Simulation summary

transition-state theory on HSE06-D3(BJ)//r²SCAN+rVV10 gives the etch step (*O)2SiF2 + F(g) → (*O)SiF3 + *O• (F• breaking the Si-O back bond, from the Si side; once the site has reacted with 1 HF) on α-cristobalite SiO2(101) with 4.9 F per nm² (1.63 nm² cell) (remark: this method missed its lab check on barriers; a barrierless path may exist; semilocal DFT tends to lower or remove radicals' barriers) a log10 of the kinetic constant in s⁻¹ for the adsorbed molecule passing over the barrier at 25 °C of 10.1.
transition-state theory on RPBE//r²SCAN+rVV10 predicts that the reaction Ga(CH3)2* + H* → GaCH3* + CH4(g) (elimination from an adsorbed fragment; the group's CH3 leaves with the other site's H) at two bonded surface atoms (Ge-Ga(CH3)2 and Ge-H) on Ge(110) surface with all other surface sites capped by H (1.36 nm² simulation cell) (remark: not checked against measurements) has a log10 of k in 1/s for the activated step at a temperature of 300 °C of -1.8, a log10 of k in 1/s for the activated step at a temperature of 400 °C of 0.4 and a log10 of k in 1/s for the activated step at a temperature of 500 °C of 2.0.